Calculated properties

Task: estimate the the study of adsorption in HSE06+D4 (starting from r²SCAN's structures) result for a (30-1)-oriented ordered BeGeAs0.5P1.5 surface (#5).
Answer: ΔE_ads of O (HSE06-D4) -0.26 eV